{"compound": "non-crystalline Si3N4 with 4.3 surface NH2 and 4.3 surface NH per square nanometer", "system": "reaction N-H* + HfCp2Me2 → N-Hf(C5H5)2Me* + CH4 (HfCp2Me2 = bis(cyclopentadienyl)dimethylhafnium) at a full inhibitor layer of butanal (bound by butanal → C4H8O*; 0.9 per nm²), 1.16 nm² of surface per supercell", "method": "r2SCAN+rVV10", "remark": "one patch of a glass that a learned potential made; the slab has a lower form", "partial charge of the reacting N atom at the transition state from Bader analysis [e]": -1.75, "partial charge of the reacting H atom at the transition state from Bader analysis [e]": 0.37, "partial charge of the reacting Hf atom at the transition state from Bader analysis [e]": 2.21, "partial charge of the reacting C atom at the transition state from Bader analysis [e]": -0.41}